First-principles data

Q: What does r²SCAN give for the (110) Li3In surface [Fm-3m, cubic] (9.4 Å thick film) (remark: doubtful)?
A: The density of states within about 0.2 eV of the Fermi level is 0.409 states/eV per atom.

Task: estimate the PBEsol result for P_Ge (site 2 of 6) in ordered Sn0.25Ge0.375Si0.375 [P1, triclinic] (1 out of 12).
Answer: substitution energy 0.3 eV

Q: What does vdW-DF-cx give for Hf2TiZrO8 [Amm2, orthorhombic] (remark: doubtful: it includes the strain energy of another functional's geometry)?
A: The energy of mixing from Hf3ZrO8 and Ti3ZrO8 in the Amm2 structure is 21.40 meV/atom.

Q: What does MACE-MPA-0 (machine-learned potential) give for CuAg3O2 [R-3m, rhombohedral]?
A: The shear modulus (Hill average) is 1.87 GPa, the Young's modulus (Hill average) is 5.55 GPa, the highest zone-centre vibration of the computed cell is 580.8 cm⁻¹, the energy of mixing from Cu2O and Ag2O in the Pn-3m structure is -11.85 meV/atom and the Poisson's ratio (Hill average) is 0.486.